Simulation summary

Calculations on MnAg3 (I4/mmm) with r2SCAN yield a compression modulus of 101 GPa.
With r2SCAN, we obtain for Hf2ONCl2 (R3m, No. 160) a compression modulus of 42 GPa.
Calculations on ordered Ba0.5Sr1.5ScGaO5 (P1, No. 1) with r2SCAN yield a compression modulus of 119 GPa.
Calculations on BeSiS3 (C222, No. 21) with r2SCAN+rVV10 yield a compression modulus of 68 GPa.
Calculations on BeB11C3 (Cm) with r2SCAN yield a compression modulus of 246 GPa.
Calculations on YFeCoSi2 (I-4m2, No. 119) with r2SCAN yield a compression modulus of 122 GPa.
Calculations on AgGaSiTe4 (I-4, No. 82) with r2SCAN+rVV10 yield a compression modulus of 33 GPa.
With r2SCAN, we obtain for Zn2Sn3O8 (C2/m, No. 12) a compression modulus of 138 GPa.